Computed values

gaseous CoCl2(NHMe2)⁺, quintet, cation of: dichloro(dimethylamine)cobalt; ωB97X-D3(BJ); distance from central Co to ligand Cl: 2.050 Å; Co–N distance: 2.016 Å; Cl–Co–Cl valence angle: 133 deg; ∠Cl–Co–N: 112 deg
gaseous CoCl(NH2)⁺, quintet, cation of: amidochlorocobalt; ωB97X-D3(BJ) (remark: a ground state's spin is unsure); Co–Cl distance: 2.053 Å; Co–N distance: 1.900 Å; ∠Cl–Co–N: 180 deg
gaseous CoClBr⁻, triplet, anion of: bromochlorocobalt; ωB97X-D3(BJ); Co–Cl distance: 2.179 Å; Co–Br distance: 2.315 Å; ∠Br–Co–Cl: 180 deg